GaTaW₈Se₃S₁₅ (space group P3̄m1) by r2SCAN+rVV10 → crystallographic density Dx 7.12 g/cm3, energy relative to competing phases 46 meV atom⁻¹, cohesive energy 5.59 eV/atom
NdYB₂N₄ (space group P1) by r²SCAN → mean atomic volume 11.7 Å³ per atom
magnesium scandium selenide spinel by r2SCAN+rVV10 → crystallographic density Dx 4.14 g/cm3, energy relative to competing phases 0 meV atom⁻¹, cohesive energy 4.83 eV/atom
MoPoO₅ (space group P1̄) by r²SCAN → mean atomic volume 13.7 Å³ per atom
CsNb₃Sb₃ (space group P3̄m1) by r2SCAN+rVV10 → crystallographic density Dx 6.81 g/cm3, energy relative to competing phases 4 meV atom⁻¹, cohesive energy 4.66 eV/atom, electronic density of states at the Fermi level N(EF) 0.62 per eV per atom
Ti16Sn3TeO40 (space group P1) by r2SCANh → calculated band-gap energy (incl. SOC) 2.30 eV, crystallographic density Dx 4.85 g/cm3, energy relative to competing phases 45 meV atom⁻¹
Ta₇MoN₈ (space group Imm2) by r²SCAN → bulk modulus B0 361 GPa
Sc7TiAs8 (space group Fm-3m), (100) surface by r²SCAN → molecular H₂ adsorption energy (DFT, r2SCAN) -0.15 eV
tin sesquiselenide (space group C2/m) by r2SCAN+rVV10 → bulk modulus B0 26 GPa
ScFe6Sn5Ge (space group P-6m2) by r²SCAN → formation energy per atom -0.08 eV/atom
MnFe₃AuN₄ (space group R3m) by r²SCAN → formation energy per atom -0.12 eV/atom
Th₂ZrN₃ (space group P3̄m1) by r²SCAN → shear modulus of elasticity 108 GPa, elastic modulus 274 GPa